* GeN4O2Si3 (#1): PBEsol volume per atom 12 A^3/atom
* Ni-Au-Ag compound Ni2AuAg (#12), (010)-oriented surface, 8.3 Å thick: PBE DOS within ~0.2 eV of E_F 1.131 states/eV per atom, spin polarization around the Fermi energy -65.30 %, largest local magnetic moment (spin contribution) 0.649 μB
* lanthanum copper germanide (LaCu2Ge2) (#139): PBEsol DOS within ~0.2 eV of E_F 0.287 states/eV per atom
* Rb2KNaS6 (Cm): optB88-vdW heat of formation -1.1 eV/atom
* N2SiZn(11-20) surface (#160), 4.6 Å thick: PBE surface energy per unit area 1.3 J/m²
* MgCd2SeTe2 (P3m1), (11-20) surface, 4.5 Å film: PBEsol E_vac − E_CBM 3.4 eV
* ClH3Li4O3 (#11): PBEsol heat of formation -1.7 eV/atom
* rock salt AlAs: PBEsol a 5.254 Å, density 4.667 g/cm^3, mean NN distance 2.627 Å, minimum interatomic distance 2.627 Å [measured: AlAs (F-43m): density = 3.79 g/cm³ (298 K)]
* NiAs-type CuSn(10-10) surface, 14.2 Å thick: PBE (remark: doubtful) DOS within ~0.2 eV of E_F 0.389 states/eV per atom
* NbIr3 (Pm-3m), (111) surface, 9.1 Å film: PET-OMAD-S (machine-learned potential) surface energy per unit area 2.6 J/m²
* Nb-Co-Sn compound NbCoSn (#119), Fe incorporated on the Co sublattice, -1.5% (001) epitaxial strain, dopant fraction 1/8: WC largest local magnetic moment (spin contribution) 0.764 μB
* tungsten platinum telluride (WPtTe4) (#11): r2SCAN (remark: doubtful: it includes the strain energy of another functional's geometry) heat of formation -0.2 eV/atom
* RuIrSi4 (P4/mmm), Au substituting for Ru, 1 in 4: PBE DOS within ~0.4 eV of E_F 0.430 states/eV per atom
* zirconium chloride (ZrCl2), atomically thin sheet: HSE06@PBE E_vac − E_CBM 2.5 eV
* In2NP (#160): PET-OMAD-S (machine-learned potential) heat of formation 0.1 eV/atom
* Hg5Se2Te3 (R3m): Stillinger-Weber (force field) (remark: without LO-TO splitting) maximum zone-center phonon frequency (no LO-TO splitting) 205 1/cm